Calculated properties

1. the reactant complex of the gas-phase ligand exchange Ru(EtCp)(dmpd) + Al(CH3)3 → Ru(EtCp)(CH3) + Al(dmpd)(CH3)2, singlet; dmpd: 2,4-dimethylpentadienyl: PBE0-D3(BJ)//ωB97X-D3(BJ) (remark: not checked against measurements) ΔH_298 with respect to the isolated reactants -50.1 kJ mol⁻¹
2. the reactant complex of the gas-phase abstraction Ga(CH3)3 + H → Ga(CH2)(CH3)2 + H2, doublet: PBE0-D3(BJ)//ωB97X-D3(BJ) (remark: not checked against measurements) ΔH_298 with respect to the isolated reactants -36.3 kJ mol⁻¹